FePO3 [R3m], -1.5% biaxial strain in the (0001) plane, other dimensions held; GGA-PBEsol; magnetic moment per atom: 0.00 μ_B/atom